Crystal; Symmetry; System; Theory; Remark; Result
cobalt disilicide; Fm-3m; platinum atoms randomly occupying cobalt lattice sites, defect-to-lattice-site ratio 2.9:100, corresponding to 9% of the cobalt positions; PBEsol; -; "typical Pt–Pt nearest-neighbor distance 3.83 Å; typical shortest Pt–Co distance for each Pt atom 3.77 Å; typical shortest Pt–Si distance for each Pt atom 2.44 Å; typical Co–Co nearest-neighbor distance 3.74 Å; typical shortest Co–Si distance for each Co atom 2.28 Å; typical Si–Si nearest-neighbor distance 2.60 Å"
silica; -; lattice O atom given an initial recoil energy, α-quartz lattice, CN = 2 (Si), N_atoms = 180, T = 0 K, angle of recoil to one of the atom's bond axes (toward that neighbor) ≈ 3°, to an outward bond vector = 3°, to the c axis = 71°, impact parameter b = 0.1 Å for Si at 1.6 Å along the recoil direction; r2SCAN molecular dynamics; "this method missed its lab check in oxides; the pseudopotentials are a few % off in the closest collision; from the kinematics of one head-on collision with a free atom"; "E_min of Xe ions to transfer E_d (any surviving defect) 127 eV; threshold electron energy for any lasting knock-on damage 281 keV"
amorphous GaZnO_x (Ga/Zn = 1/5); -; "Zn atom (bonded to 4 O; 3.59 Å from the defect) at interstitial H (charge -1; as a hydroxyl; nearest metals Ga at 2.4 Å, Zn at 2.4 Å, Zn at 2.8 Å, Zn at 3.0 Å and Zn at 3.1 Å)"; r2SCAN; "not checked against measurements; a learned potential made the glass; metals trap two of the electrons, and in HSE06 such forms are almost never as stable as charge +1; includes a lasting rearrangement of the glass; without the cell's charged background, about 0.2 eV higher per unit of positive charge; with the core hole its sign may differ"; "initial-state Zn 1s core-level binding energy shift relative to the Zn average in the defect-free film -0.11 eV; initial-state Zn 1s core-level shift (CLS) from the same atom's binding energy in the pristine structure -0.03 eV"
molybdenum phosphide; P-6m2; vacancy-mediated germanium diffusion, substituting for P, as a complex with a vacant P site; r2SCAN; this method missed its lab check; Q at fixed vacancy concentration 1.92 eV
clean InAs(001)-(2×4)β2; -; reaction PH3(g) → PH2* + H* (dissociative adsorption) at the two atoms of one dimer (bare As and bare As), dimer of the uppermost layer, lateral cell area of 2.96 nm²; HSE06-D3(BJ)//r2SCAN+rVV10; r2SCAN+rVV10 missed its lab check on barriers; "E_a from the adsorbed state 1.55 eV; E_TS − E(separated reactants) 0.78 eV; activation energy of the reverse reaction starting from an intermediate 1.51 eV"
corundum (alumina); -; silver at the aluminum position, charge -1, spin 1/2, about C1 symmetry, nucleus: Ag with 6 O at 2.02 to 2.31 Å, part of the defect and with the most spin; HSE06; "transition-metal guests' couplings missed their lab check; the orbital term is left out, and may be large"; "Fermi contact term a for ¹⁰⁷Ag 95.2 MHz; anisotropic ¹⁰⁷Ag hyperfine constant b (A_∥ = a + 2b) -36.5 MHz"
Cl transfer to the surface (Al(CH3)2Cl* → Al(CH3)2* + Cl*) on the Al-terminated Al3Ti(110) slab with a preadsorbed F layer of 15.0 atoms nm⁻²; -; surface cell area 1.4 nm²; optB88-vdW//rev-vdW-DF2; "the same calculation in rev-vdW-DF2 missed its lab check on clean surfaces' barriers; the surface itself rearranges; the layer rearranges into a higher form than its reference, and a lower one may exist; the layer has a lower arrangement that the search missed; may include a further rebuilding of the surface; only an estimate, as no saddle converged"; activation energy from the adsorbed reactant 0.00 eV
hydroxyl-covered anatase TiO2(001) with a terminal OH density of 4.7 × 10¹⁴ cm⁻²; -; "surface O atom (bonded to Ti, and to Ti of the adsorbate; accepting an H bond from O; 0.1 Å above the adsorbate-free surface's top heavy atom) beside the adsorbed product of the step O-H* + Ti(NEtMe)4 → O-Ti(NEtMe)3* + HNEtMe, adsorbed at a surface density of 0.78 × 10¹⁴ per cm²"; r2SCAN on r2SCAN+rVV10 geometries; "the real surface's full reconstruction is left out; the product may have lower forms"; "Bader charge on O in the ground state -1.17 e; Q_Bader of O (final state, incl. core-hole charge) -0.74 e"
bare Ru(0001) surface; -; "band of the antisymmetric deformation of CH3 bonded to Ru and Si (mixed with the antisymmetric deformation of CH3 bonded to Si; the higher in wavenumber of 2 such; 2 modes per cell) at the reacting site after the step SiHMe3 → SiMe3* + H*, cell area 1.0 nm²"; PBEsol; "such values missed their lab check in r2SCAN+rVV10; the product may have lower forms"; intensity-weighted mean harmonic frequency 1369 cm^-1
GaP (F-43m) with 6.25% of the Ga atoms replaced by Be (1.5×10²¹ cm⁻³); -; non-SOC calculation, ordered array of neutral impurities, host at its undoped r2SCAN lattice constants; TASK on r2SCAN geometries; not checked against measurements; "energy shift of the top of the valence band on doping, with the cores of the host atoms lined up 0.099 eV; spectral weight retained by the valence band edge 98 %; atom-projected weight of Be at the valence band edge E_V 1.0 %; energy shift of the bottom of the conduction band on doping, with the cores of the host atoms lined up 0.091 eV; CBM spectral weight 96 %; Be-projected weight of the conduction-band edge 0.8 %"
amorphous HfO2 with 6.7 F atoms/nm²; -; Hf atom (bonded to 3 N and 5 C, and to F of the surface) of intact adsorbed HfCp(NMe2)3, adsorbed at a surface density of 0.84 × 10¹⁴ per cm²; r2SCAN on r2SCAN+rVV10 geometries; "one small patch, and a learned potential made the glass; the surface is metastable, as it has a lower form"; "Bader charge on Hf in the ground state 2.33 e; Q_Bader of Hf (final state, incl. core-hole charge) 2.26 e; change in adsorbate Bader electron population from the ground state to the core-hole state (overestimates electron transfer) 0.16"
Cr segregated to the coincidence interface between Mo(110) and body-centered cubic Ta(110); -; one impurity atom per 0.63 nm², near-coincidence match of 9:8 surface cells, in-plane rotation 19.5°, misfit accommodated by straining the tantalum 1.1% and 1.1%; r2SCAN; "this method missed its lab check; an idealized interface, with no sites tried inside the Ta; an atom of the conductor has entered the other material"; "solute-induced change in the work of separation per solute atom in the Rice-Wang model, solute on the Ta side after fracture (negative = embrittling) -0.96 eV; ΔW_sep per unit area, solute staying with the Ta slab on separation -0.24 J/m^2"
hydroxylated hexagonal La2O3(0001), with 10.0 OH per nm²; -; "reaction O-H* + O-Ta(NMe2)4* → (O)2Ta(NMe2)3* + HNMe2 (later ligand exchange; following O-H* + Ta(NMe2)5 → O-Ta(NMe2)4* + HNMe2; the grafted Ta is bonded to one O of the surface), 1.20 nm² cell"; rev-vdW-DF2//r2SCAN+rVV10; "r2SCAN+rVV10 missed its lab check on barriers; the path ends above the lowest product, and the step's own rise may be far lower"; overall activation energy, largest rise from any state to a later one, with desorption included 0.88 eV
gaseous GaCpMe; -; name: (cyclopentadienyl)(methyl)gallium; binary-encounter-Bethe (BEB) theory on G0W0 levels//ωB97X-D3(BJ); not checked against measurements; energy of the electron-impact ionisation cross-section maximum 70 eV
the reaction TaCp(NH)(CO)2* → TaCp(CO)2* + NH* on N-terminated ε-TaN(10-11); -; -; harmonic transition-state theory on optB88-vdW//rev-vdW-DF2; "the same calculation in rev-vdW-DF2 missed its lab check on barriers; the barrier may be far too high, as the path may not begin at the reactant's lowest pose; only an estimate, as no saddle converged"; "log10 k_fwd (s⁻¹) at 200 °C 5.7; log10 k_fwd (s⁻¹) at 300 °C 7.0; log10 k_fwd (s⁻¹) at 400 °C 7.9"
a Ge dangling bond (backed by two Ge and one O) near the interface of GeO2 on Ge(001); -; 0.9 Å into the Ge from interface 1, total charge 0, reaction: among the atoms of Ge-Cl + H2O, a step that breaks Ge-Cl and O-H and forms Ge-O, Ge-Cl, Ge-O and O-H; r2SCAN; "one path at one site in one model; may include a change elsewhere in the stack; not checked against measurements"; "initial-state energy E_IS referenced to the isolated neutral passivated dangling bond and H2O(g) -0.34 eV; product-state energy referenced to the isolated neutral passivated defect and gaseous H2O -0.52 eV"
non-crystalline SiOₓ of composition x = 1.5 (Si44O66 cell); -; reaction Si-Si + H2 → Si-H + H-Si of one molecule with one Si-Si bond, attack at Si bearing 2 O and 2 Si, leaving Si bearing 2 O and 2 Si at 97°, 115° and 117° to the reacting bond, one 2.36 Å bond chosen for low transition-state energy; rev-vdW-DF2 on r2SCAN+rVV10 geometries; "barely checked against measurements; the glass is a bond-switching model; other bonds change too; probably about 0.2 eV too low, to judge by coupled cluster on molecules; the highest of 2 saddles"; "E_TS (vs. free gas + empty glass) 1.80 eV; activation barrier ΔE‡ referenced to the molecule's most stable precursor state at the bond 1.41 eV"
gaseous Cr(OAc)3; -; name: tris(acetato)chromium; ωB97X-D3(BJ); -; zero-point vibrational energy 4.270 eV
gaseous Li(Me-amd); -; name: (N,N'-dimethylacetamidinato)lithium; binary-encounter-Bethe (BEB) theory on G0W0 levels//ωB97X-D3(BJ); not checked against measurements; "8 eV total electron ionisation (EI) cross-section 0.245 Å²; 10 eV total electron ionisation (EI) cross-section 0.875 Å²; 12 eV total electron ionisation (EI) cross-section 1.93 Å²; 15 eV total electron ionisation (EI) cross-section 3.91 Å²; 20 eV total electron ionisation (EI) cross-section 8.06 Å²; 30 eV total electron ionisation (EI) cross-section 13.7 Å²"
In vacancy near the interface of HfO2 on In-terminated InAs(001); -; 6.7 Å into the InAs from interface 2, the lower cation-terminated (001) face of InAs against HfO2, at a site bonded to 4 As; HSE06; "one site in one model; a broken-symmetry spin state"; "M_tot (spin) for charge state -1 0.00 μB; R_min(As-As) across the vacancy (charge -1) 3.65 Å; highest Hirshfeld atomic spin density, on As, q = -1 0.57 μB"
amorphous multicomponent oxide with In, Ga and Zn cations in a mole ratio of 2:3:1; -; "O atom (bonded to 2 In, 1 Ga and 1 Zn; 3.22 Å from the defect) at an O vacancy holding one H (charge +1; as H on metal; the missing O was bonded to 1 In and 2 Ga; nearest metals Ga at 1.6 Å, In at 2.5 Å, Ga at 2.8 Å, Ga at 2.8 Å and In at 3.2 Å)"; r2SCAN; "not checked against measurements; a learned potential made the glass; includes a lasting rearrangement of the glass; without the cell's charged background, about 0.2 eV higher per unit of positive charge; with the core hole its sign may differ"; "initial-state O 1s core-level binding energy shift relative to the O average in the defect-free film 0.29 eV; initial-state O 1s core-level shift (CLS) from the same atom's binding energy in the pristine structure 0.06 eV"
germanium; -; complex of a substitutional phosphorus impurity and a substitutional bismuth impurity, net spin moment: 1 μB for charge +1, 0 μB for charge 0; HSE06; "one charge is never the lowest (negative U); it has rearranged away from the named sites"; "(+1/0) CTL above the VBM 0.18 eV; donor ionization energy (+1/0) 0.61 eV"
oxidation of the In–N bond in the InN cluster model In(OH)2(H2O)-NH2 by Br2 in aqueous solution; -; reactants plus 3 explicit H2O, etchant conc. 1 M, multistep oxidative route; r2SCAN-D4/SMD//B3LYP-D4; "this method missed its lab check; includes the metal's uptake of water; the metal may hold too few waters"; "free energy of the pre-reaction complex with respect to the isolated reactants at 25 °C 4.5 kJ/mol; Gibbs free energy of Int-1 referenced to reactants at infinite separation, bond whole, no new group besides water on the metal, T = 25 °C -25.9 kJ/mol; Gibbs energy of the third transition state relative to the separated reactants (In-Br forms and In-O breaks, 25 °C) -11.6 kJ/mol; Gibbs energy of the third intermediate relative to the separated reactants (with the bond whole and a new group other than water on the metal after the oxidant has split, 25 °C) -49.4 kJ/mol; Gibbs free energy of the fourth transition state (In-N bond cleavage) relative to the separated reactants at 25 °C -24.0 kJ/mol"
gas-phase abstraction Pt(MeCp)(CH3)3 + O → Pt(MeCp)(CH2)(CH3)2 + OH; -; -; ωB97M-V//ωB97X-D3(BJ); this method missed its lab check on transition metals' reaction enthalpies; "enthalpy of reaction at 298 K -12.4 kJ/mol; Gibbs free energy change for the reaction at 100 °C and 1 bar -22.9 kJ/mol; Gibbs free energy change for the reaction at 200 °C and 1 bar -26.3 kJ/mol; Gibbs free energy change for the reaction at 300 °C and 1 bar -29.8 kJ/mol; Gibbs free energy change for the reaction at 400 °C and 1 bar -33.4 kJ/mol"